DFT results

DFT (r2SCAN) predicts that a neutral Co monovacancy (next to 6 Co, 2 Ru and 4 Ta) in Ta2Ru3Co3 [P4mm] (periodic cell with 32 atoms) has an average DOS within approximately ±0.4 eV of the Fermi level of 1.054 states/eV per atom.

hybrid DFT (HSE06) gives Ag6Cu [R-3m] a calculated energy band gap of 0.0 eV.

PET-OMAD-S (machine-learned potential) gives a neutral Pd monovacancy (site 3 of 3) in ordered LaPd2Ga1.5Al0.5 [P-4m2] (30-atom cell, chemical potentials of the pure elements) (remark: doubtful: it relaxed to a cell whose proportions differ from the given one's by over 8%) a formation enthalpy of 1.8 eV.

DFT (r2SCAN) predicts that a (11-20)-oriented surface of Cr2AlC [R3m] (t_film = 4.2 Å) has an average DOS within approximately ±0.2 eV of the Fermi level of 0.450 states/eV per atom, a DOS spin polarization near EF of 8.47 % and a maximum site-projected spin moment of 2.577 μ_B.

DFT (r2SCAN) predicts that a neutral O monovacancy (next to 2 Ru) in Ba2TiRuO6 [P4/mmm] (periodic cell with 40 atoms) has a mean radial shift ⟨Δr⟩ of the defect's first neighbours (negative if inward) of 0.005 Å and a maximum host-atom displacement of 0.098 Å.

MS1 gives a W dopant on a Si site in thortveitite-type Y2Si2O7 (site fraction 1/6) a total spin moment ms of the cell of 2 μ_B and a maximum site-projected spin moment of 1.423 μ_B.

hybrid DFT (HSE06) gives Cu3AuLi16 [I4/m] a calculated energy band gap of 0.0 eV.

MVS gives a Ti dopant on a vanadium site in VCo3 [Pm-3m] (site fraction 1/8) an average DOS within approximately ±0.4 eV of the Fermi level of 1.112 states/eV per atom.

WC gives the (100) surface of LaPtGe3 [I4mm] (6.7 Å film) a workfunction of 4.0 eV.

hybrid DFT (HSE06) predicts that CoPd2Al3 [P4/mmm] has a net magnetization of 0.2 μB/atom.

DFT (r2SCAN) predicts that an Au dopant on a Mg site (site 2 of 2) in ordered Mg0.5Hg0.5S [Cm] (site fraction 1/8) has a substitution energy of 4.3 eV.

rev-vdW-DF2 gives a (10-10)-oriented surface of Y3Ag2Al [P-3m1] (t_film = 17.5 Å) a workfunction of 3.3 eV.

rev-vdW-DF2 gives Sc6Ge2PTe3 [C2/m] an average DOS within approximately ±0.4 eV of the Fermi level of 0.308 states/eV per atom.

hybrid DFT (HSE06) gives La3Zn2 [I4/mmm] an average DOS within approximately ±0.4 eV of the Fermi level of 0.752 states/eV per atom.

MACE-MPA-0 (machine-learned potential) gives TiCuSn4 [P4/mcc] a bulk modulus of 70 GPa.

DFT-PBEsol gives Be2SbN3 [Cmc2_1] a polycrystalline shear modulus in the Voigt-Reuss-Hill approximation of 118.1 GPa, a Young's modulus E in the Hill approximation of 288.1 GPa, a VRH Poisson's ratio of 0.220, a longitudinal wave velocity of the polycrystalline aggregate of 7.939 km/s, a speed of sound (shear waves, polycrystal) of 4.756 km/s and a θD from elastic constants of 736.1 K.

vdW-DF3-opt2 predicts that neutral H at an interstitial site in Y8Sn5Bi [I-4] (periodic cell with 28 atoms) has an average DOS within approximately ±0.4 eV of the Fermi level of 0.599 states/eV per atom.

SG4 gives Y3SnGe3 [Cmcm] a ΔHf of -0.9 eV/atom.

DFT (r2SCAN) gives Pd substituting for Pt (next to 3 Al and 6 Hf) in HfPtAl [P-62m] (1 in 9) (remark: doubtful: it includes the strain energy of another functional's geometry) a substitution energy of 1.0 eV.

TM predicts that a neutral Hf monovacancy in Hf2CSe MAX phase (periodic cell with 32 atoms) has an average DOS within approximately ±0.4 eV of the Fermi level of 0.225 states/eV per atom.

PBEsol+DMFT predicts that a (110)-oriented surface of V3Al [P4/mmm] (t_film = 4.3 Å) has a maximum long-time d-shell magnetic moment in the paramagnetic phase of 0.497 μ_B, a largest instantaneous d-shell magnetic moment of 2.013 μ_B and a quasi-particle mass in units of the bare band mass of 1.487.

DFT (r2SCAN) predicts that Ba4SO3 [P-43m] has a cell volume per atom of 29 Å^3/atom.

hybrid DFT (HSE06) predicts that a Zn dopant on a Ga site (site 1 of 4) in Ga4Al4NP7 [P1] (site fraction 1/8) has a substitution energy of 1.4 eV.

hybrid DFT (HSE06) gives a neutral Ir-on-Co antisite (next to 12 Co) in IrCo7 [Fm-3m] (32-atom cell) an average DOS within approximately ±0.4 eV of the Fermi level of 0.256 states/eV per atom, a DOS spin polarization near EF of -45.05 % and a maximum site-projected spin moment of 2.172 μ_B.